Simulation summary

1. SrCoSi (P4/nmm, #129): DFT-LDA electronic DOS in a window of about ±0.2 eV centered on the Fermi energy 0.571 states/eV per atom
2. Mg3ZrPd4 (P4/mmm, #123): mBEEF electronic DOS in a window of about ±0.2 eV centered on the Fermi energy 0.452 states/eV per atom
3. Ca4Pt (Pm-3m), on the lattice of Ca4Ni: HISS electronic DOS in a window of about ±0.2 eV centered on the Fermi energy 0.505 states/eV per atom
4. TiWRuAl3 (Amm2, #38): HSE06 hybrid DFT electronic DOS in a window of about ±0.2 eV centered on the Fermi energy 0.252 states/eV per atom